Simulation summary

the gas-phase dissociative electron attachment e⁻ + Si(allyl)Me3 → SiMe3 + allyl⁻ by B2GP-PLYP-D3(BJ)//ωB97X-D3(BJ) (remark: not checked against measurements) -> thermochemical reaction threshold ΔE(0 K) 2.77 eV
gas-phase EI fragmentation pathway TiCl(NH₂) + e⁻ → Ti(NH₂) + Cl⁺ + 2e⁻ by CCSD(T)//ωB97X-D3(BJ) (remark: not checked against measurements) -> thermochemical reaction threshold ΔE(0 K) 18.07 eV
gas-phase dissociative ionization e⁻ + BBr3(OMe2) → BBr2(OMe2) + Br⁺ + 2 e⁻ by PBE0-D3(BJ)//ωB97X-D3(BJ) (remark: not checked against measurements) -> thermochemical reaction threshold ΔE(0 K) 15.74 eV
the gas-phase ion-pair formation e⁻ + FeI(CO)4 → Fe(CO)4⁺ + I⁻ + e⁻ by B2GP-PLYP-D3(BJ)//ωB97X-D3(BJ) (remark: not checked against measurements; a ground state's spin is unsure) -> thermochemical reaction threshold ΔE(0 K) 7.00 eV
gas-phase dissociative electron attachment e⁻ + ZrCl2(OMe) → ZrCl2 + OCH3⁻ by CCSD(T)//ωB97X-D3(BJ) (remark: not checked against measurements) -> thermochemical reaction threshold ΔE(0 K) 3.87 eV
gas-phase ion-pair formation e⁻ + Zr(NEt2)2 → Zr(NEt2)⁻ + NEt2⁺ (rearranged) + e⁻ by ωB97M-V//ωB97X-D3(BJ) (remark: not checked against measurements; a ground state's spin is unsure; spin-contaminated) -> thermochemical reaction threshold ΔE(0 K) 8.43 eV
the gas-phase ion-pair formation e⁻ + Fe(chd)(CO)2 → Fe(CO)2⁻ + chd⁺ + e⁻, chd: 1,3-cyclohexadiene by B2GP-PLYP-D3(BJ)//ωB97X-D3(BJ) (remark: not checked against measurements; the double hybrid and the other functionals disagree; a ground state's spin is unsure) -> thermochemical reaction threshold ΔE(0 K) 10.35 eV
the gas-phase dissociative ionization e⁻ + PtO(OH)2 → Pt(OH)2⁺ + O + 2 e⁻ by PBE0-D3(BJ)//ωB97X-D3(BJ) (remark: not checked against measurements; a ground state's spin is unsure) -> thermochemical reaction threshold ΔE(0 K) 12.55 eV